According to r2SCAN meta-GGA, RbAlW2O8 (rubidium aluminium tungstate) in P-3m1, trigonal has a number of 4p electrons per rubidium atom in filled states of 6.0, an occupied Rb 4p band centre relative to the VBM of -7.99 eV, a number of 3p electrons per aluminum atom in filled states of 0.6, an occupied Al 3p band centre relative to the VBM of -4.50 eV, a number of 5d electrons per tungsten atom in filled states of 3.2 and an occupied W 5d band centre relative to the VBM of -3.54 eV.

According to r2SCAN+rVV10, Ca4PSe2Br in P2/m, monoclinic has a mean atomic volume of 25.9 Å³/atom.